DFT results

* SrCaF4 [P4/mmm]: DFT (PBEsol) change of the gap with temperature near 300 K at a fixed lattice -1.565 meV/K, electronic permittivity in PBEsol 2.30, static permittivity in PBEsol 8.2, mean energy of the polar phonons in PBEsol 52 meV
* tetragonal Zn2GeS4 [I-42m, #121]: DFT (PBEsol) change of the gap with temperature near 300 K at a fixed lattice -0.691 meV/K, electronic permittivity in PBEsol 6.10, static permittivity in PBEsol 9.1, mean energy of the polar phonons in PBEsol 36 meV